Calculated properties

single iodine atom in place of Ni in the top plane of the ferromagnetic Ni (100) surface, I moves off-site on relaxation
functional: rev-vdW-DF2
remark: metastable, as the impurity lies lower away from the site
Δz of I from the topmost clean-surface atoms (positive outward): 1.30 Å
deviation of the iodine atom from the regular lattice position: 1.30 Å
distance between I and the closest Ni atom: 2.71 Å
Bader charge on I: -0.17 e
change in slab magnetic moment: -1.1 Bohr magnetons
greatest distance moved by a host atom: 0.08 Å

I_Al defect 2.1 Å beneath the Al/Ru-terminated (110) surface of RuAl
functional: rev-vdW-DF2
Δz of I from the topmost clean-surface atoms (positive outward): -2.06 Å
deviation of the iodine atom from the regular lattice position: 0.06 Å
distance between I and the closest Ru atom: 2.56 Å
distance between I and the closest Al atom: 3.09 Å
Bader charge on I: 0.17 e
greatest distance moved by a host atom: 0.18 Å